DFT results

1. tetragonal Dy2MgSi2 (P4/mbm, #127): PBEsol, quasi-harmonic to first order PBEsol coefficient of linear thermal expansion (CLTE) at 300 K, averaged over the three axes 10.3 ppm/°C, DFT-PBEsol average linear TEC in the range 300–1000 K 10.9 ppm/°C, thermodynamic Gruneisen parameter γth from PBEsol at T = 300 K 1.40, PBEsol thermal pressure coefficient at 300 K 2.56 MPa/K
2. orthorhombic LiTi3N4 (Cmmm, #65): PBEsol, quasi-harmonic to first order PBEsol coefficient of linear thermal expansion (CLTE) at 300 K, averaged over the three axes 9.5 ppm/°C, DFT-PBEsol average linear TEC in the range 300–1000 K 11.4 ppm/°C, thermodynamic Gruneisen parameter γth from PBEsol at T = 300 K 2.03